Computed values

* (N$_{2}$H$_{6}$)(C$_{2}$O$_{2}$N$_{8}$) [P$\bar{1}$, #2]: r2SCAN+rVV10 energy offset between the first and second valence bands 0.48 eV
* VCaAsO$_{6}$ [P$\bar{3}$1c, #163]: r2SCAN energy offset between the first and second valence bands 0.00 eV